Calculated properties

## CoNiSi₄ in R3̄m, neutral native cobalt interstitial (Coᵢ), 24-atom host supercell
TPSS results
electronic DOS in a window of about ±0.4 eV centered on the Fermi energy: 0.212 states/eV per atom

## (110)-oriented Ti₂HfCN₂ surface in I4/mmm, thickness t = 8.9 Å
DFT (PBE) results
E_vac − EF: 3.03 eV

## (100)-oriented InGa₂As₃ surface in Imm2, thickness t = 8.1 Å
HSE06@PBE results
ionization potential (IP): 5.26 eV

## (112̄0)-oriented ordered Sc₀.₇₅In₀.₂₅N surface in R3̄m, thickness t = 4.8 Å
DFT (PBE) results
remark: doubtful: it includes the strain energy of another functional's geometry
E_surf: 2.62 J/m^2

## GaSe in P6₃/mmc
DFT (PBE) results
electronic DOS in a window of about ±0.2 eV centered on the Fermi energy: 0.300 states/eV per atom
mean carrier speed at the Fermi energy: 8.001 10⁵ m/s

## Sc₄SnO₈ in C2/m, neutral oxygen vacancy defect (Vac_O) (next to 2 Sc and 1 Sn), 26-atom supercell, elemental reference states
DFT (PBEsol) results
ΔEf: 4.54 eV

## (100)-oriented ordered PtGe₀.₅Si₀.₅ surface in Pmn2₁, thickness t = 7.3 Å
SevenNet-l3i5 (machine-learned potential) results
E_surf: 1.08 J/m^2

## Th₈CdCu₃ in P422
r2SCAN+SOC results
electronic DOS in a window of about ±0.4 eV centered on the Fermi energy: 1.097 states/eV per atom

## Ge5Si3 in R3m, neutral Si vacancy (site 3 of 3), 32-atom cell
DFT (r2SCAN) results
average outward relaxation of the first-neighbor shell around the defect: -0.061 Å
maximum displacement of a host atom from its unrelaxed position: 0.447 Å

## Ti₃Nb₂N₅ in C2/m, substitutional oxygen impurity at the nitrogen site (O_N) (site 3 of 3), 1 out of 15
DFT (r2SCAN) results
remark: doubtful: it includes the strain energy of another functional's geometry
ΔE_sub: -1.67 eV

## ordered Mg₀.₅Zn₀.₅Se in R3̄m
r2SCAN+rVV10 results
remark: doubtful: it includes the strain energy of another functional's geometry
ΔHf: -0.99 eV/atom

## ScAlO₃ in R3, substitutional manganese impurity at the scandium site (Mn_Sc) (site 2 of 2), 1 out of 8
DFT (PBEsol) results
ΔE_sub: 5.07 eV